rev-vdW-DF2 gives the band of the C-H stretch of CH bonded to two C and Ir (mixed with the antisymmetric C-H stretch of CH2 bonded to two C; 5 modes per cell) at the reacting site after the step O-H* + Ir(EtCp)(cod) → O-Ir(cod)* + EtCpH (cod = 1,5-cyclooctadiene) on α-cristobalite SiO₂(101) surface with 4.9 single silanol groups per nm² (1.6 nm² supercell) (remark: not checked against measurements; the product may have lower forms) an infrared intensity (per cell, field normal to the surface) of 15 km/mol.